[HSE06 on r2SCAN geometries] extra Mo atom in ordinary-density amorphous SiO2 built by bond switching, net charge +1, mean of the cells (remark: not checked against measurements; the glass is a bond-switching model): barrier to migrate 10 Å from its lowest site = 0.72 eV
[PBEsol on r2SCAN geometries] added Ti atom in a-AlN, net charge +1, mean of the cells (remark: not checked against measurements; a learned potential made the glass; charge or spin leaves the guest in some cells; a lower path may be missing): barrier to migrate 10 Å from its lowest site = 3.44 eV
[r2SCAN+rVV10 on r2SCAN geometries] an extra Co atom in amorphous silicon oxycarbide with 9% C and no H, charge 0, mean over cells (remark: not checked against measurements; the glass is a bond-switching model; an electronic state is unsure): barrier to migrate 10 Å from its lowest site = 2.11 eV
[r²SCAN] added Nb atom in a-InGaZnO4, net charge +5, mean of the cells (remark: not checked against measurements; a learned potential made the glass; a saddle is unconfirmed; a lower path may be missing): barrier to migrate 10 Å from its lowest site = 5.04 eV